First-principles data

At the HSE06 ΔSCF on r²SCAN geometries level, the vacancy–Nb complex (V_{Sn}–Nb_{Sn}) in rutile tin dioxide (charge -3, atom: Nb with 6 O at 1.82 to 2.17 Å, part of the defect) (remark: such values missed their lab check, which had only other elements) shows a Nb 3d binding energy minus that of niobium substituting for tin in charge state +1 of -2.32 eV.